Simulation summary

compound, space group, system, functional, remark, result, experimental value
NiCu2(10-10), "P-3m1, #164", 10.8 Å slab, r²SCAN+rVV10, -, work function φ 4.79 eV, -
LaCoGa6, P4/mmm, "neutral La-on-Co antisite, 32-atom cell", r²SCAN+rVV10, -, N(E) within ~0.4 eV of E_F 0.389 states/eV per atom, -
PbSnSe2, "R-3m, #166", "Br on the Se site (Br(Se)) (next to 6 Pb), substituted fraction x = 1/16", SevenNet-l3i5 (machine-learned potential), -, substitution energy -0.14 eV, -
CaPtPdGa2(100), "P4/nmm, #129", 8.2 Å slab, LDA, -, work function φ 4.03 eV, -
Al2PSb, "Pmc2_1, #26", "Zn on the Al site (Zn(Al)) (site 2 of 2), substituted fraction x = 1/16", HSE06, doubtful: it includes the strain energy of another functional's geometry, substitution energy 1.05 eV, -
rock-salt magnesium selenide, "Fm-3m, #225", -, HSE06, -, calculated largest spacing between adjacent energy levels near the Fermi level 2.660 eV; calculated electronic gap between occupied and empty levels 2.660 eV, "MgSe (zincblende, F-43m): band gap 4.0 eV"
U2SbN2(100), "I4/mmm, #139", 5.7 Å slab, PBEsol+D3(BJ)-ATM, -, N(E) within ~0.2 eV of E_F 2.079 states/eV per atom; spin polarization near the Fermi level 84.76 %; max. atomic spin moment m_s 1.369 μB, -
Sr4Zn2As2BiSb, "Cm, #8", -, PET-OMat-S+D3(BJ) (machine-learned potential), -, formation enthalpy -0.85 eV/atom, -
HfZrGa2, "I4_1md, #109", -, TM, doubtful: it includes the strain energy of another functional's geometry, formation enthalpy -0.68 eV/atom, -
Cu3Au-type Pt3Sn(111), -, 6.9 Å slab, WC, doubtful: it includes the strain energy of another functional's geometry, specific surface energy 1.48 J/m², -
Fe5CoNi4, P4/m, -, r2SCAN, -, average volume per atom 11.3 A^3/atom, -
SrMgAu5, "I-4m2, #119", -, r2SCAN, -, N(E) within ~0.2 eV of E_F 0.333 states/eV per atom, -
CdNi3O4, "Pm-3n, #223", -, OFR2, -, average volume per atom 9.9 A^3/atom, -
lutetium niobate(001), "C2/m, #12", 13.5 Å slab, r2SCAN, -, conduction band minimum below the vacuum level 4.11 eV, -
V2Ru(010), "Cmcm, #63", 12.6 Å slab, MS-B86bl, doubtful: it includes the strain energy of another functional's geometry, specific surface energy 2.61 J/m², -
Mg3Cd5Te8, "Pm, #6", "neutral Mg monovacancy (V(Mg)) (site 3 of 3), supercell of 32 atoms", DSH, -, calculated largest spacing between adjacent energy levels near the Fermi level 1.224 eV; calculated electronic gap between occupied and empty levels 0.658 eV; total magnetic moment per cell 2 μB; max. atomic spin moment m_s 0.400 μB, -
Y2TeS(11-20), "R3m, #160", 9.9 Å slab, MS-PBEl, doubtful: it includes the strain energy of another functional's geometry, specific surface energy 0.92 J/m², -
Ga3AlSe2S2, "P3m1, #156", "neutral Al monovacancy (V(Al)), supercell of 32 atoms", r²SCAN+D3(BJ), -, max. atomic spin moment m_s 0.075 μB, -
Rh4NiPdZn6, I4/mmm, -, vdW-DF-C09, -, N(E) within ~0.4 eV of E_F 0.597 states/eV per atom, -
scheelite strontium tungstate(101), -, 4.9 Å slab, PBEsol, -, specific surface energy 0.48 J/m², -
BaSrCl4, "R-3m, #166", -, r2SCAN, doubtful, electron effective mass 0.91 m0, -
Mg3Y3IrPt2, "P31m, #157", -, mBEEF, -, N(E) within ~0.4 eV of E_F 0.643 states/eV per atom, -
LaHBr2, "P6_3/mmc, #194", -, HSE06+D3, -, calculated energy band gap 5.02 eV, -
PbCd3Se3Te, "Pmm2, #25", -, HSE06, -, calculated largest spacing between adjacent energy levels near the Fermi level 1.993 eV; calculated electronic gap between occupied and empty levels 1.993 eV, -
SnGe6S5Te2, "Imm2, #44", -, r2SCAN, -, average volume per atom 23.9 A^3/atom, -
SrAu2AgZn2(10-10), "P-3m1, #164", 11.6 Å slab, r²SCAN+SOC, -, work function φ 4.03 eV, -
Y4HfZrO10, "P-1, #2", "Cl on the O site (Cl(O)) (site 4 of 5), substituted fraction x = 1/20", HSE06, -, calculated largest spacing between adjacent energy levels near the Fermi level 5.391 eV; calculated electronic gap between occupied and empty levels 0.000 eV, -
PtCuZn3, "C2/c, #15", "Au on the Cu site (Au(Cu)), substituted fraction x = 1/6", r2SCAN, -, substitution energy -0.06 eV, -
BiTeSe4, P2/m, -, r2SCAN, doubtful: it includes the strain energy of another functional's geometry, formation enthalpy -0.07 eV/atom, -
double perovskite Sr2CeIrO6(010), -, 8.8 Å slab, HSE06, doubtful: it includes the strain energy of another functional's geometry, specific surface energy 1.15 J/m², -
Sc4CN, C2/m, "(010) surface, 8.1 Å film", r2SCAN, -, N(E) within ~0.2 eV of E_F 0.881 states/eV per atom, -
CaInVF6, P312, "neutral Cu interstitial, 27-atom cell", r2SCAN, -, calculated electronic gap between occupied and empty levels 0.000 eV, -